amorphous HfO$_{2}$ surface with 6.7 OH per nm², after dissociative adsorption Mo(cht)(CO)$_{3}$ → Mo(cht)(CO)$_{2}$* + CO, reaction Mo(cht)(CO)2* + H2 → MoH(cht)(CO)2* + H* (with that H on an atom that held the fragment, with further changes of bonds), 1.19 nm² periodic slab, gas held at 10 Pa by transition-state theory on HSE06-D3(BJ)//r2SCAN+rVV10 (remark: not checked against measurements; one patch of a glass that a learned potential made; other bonds change too; the precursor's own reaction is doubtful; the reference surface relaxed to a lower form; the saddle may be that of another motion; the surface rearranged as it relaxed; with estimated vibrations) => lg(k/s⁻¹) for the reaction starting from the adsorbed state, 250 °C 2.5
a-InGaZnO$_{4}$ with a surface OH coverage of 6.9 per nm², reaction O-H* + HfCp(NMe2)3 → O-Hf(C5H5)(NMe2)2* + HNMe2 (HfCp(NMe2)3 = (cyclopentadienyl)tris(dimethylamido)hafnium), 1.16 nm² periodic slab, gas held at 10 Pa by transition-state theory on rev-vdW-DF2//r2SCAN+rVV10 (remark: this method missed its lab check on sticking probabilities; a lower path may exist; one patch of a glass that a learned potential made; the slab has a lower form; with estimated vibrations) => lg(k/s⁻¹) for the reaction starting from the adsorbed state, 250 °C 3.8
W(110) (clean surface), reaction [C6H5S]* + HfCl4 → Cl* + [C6H5S]HfCl3* at a full inhibitor layer of benzenethiol (bound by PhSH → C6H5S* + ½ H2; 2.0 per nm²), less one molecule per cell,, 1.48 nm² periodic slab, gas held at 10 Pa by transition-state theory on rev-vdW-DF2//r2SCAN+rVV10 (remark: not checked against measurements; a higher saddle may lie on the way; with estimated vibrations) => lg(k/s⁻¹) for the reaction starting from the adsorbed state, 250 °C 4.9
bare TiN(100) slab, reaction LaCp3 → La(C5H5)2* + C5H5* (LaCp3 = tris(cyclopentadienyl)lanthanum), 1.16 nm² periodic slab, gas held at 10 Pa by transition-state theory on optB88-vdW//r2SCAN+rVV10 (remark: r2SCAN+rVV10 missed its lab check on sticking probabilities; crowded by its periodic images; the path was followed in a higher electronic state; with estimated vibrations) => lg(k/s⁻¹) for the reaction starting from the adsorbed state, 250 °C 10.4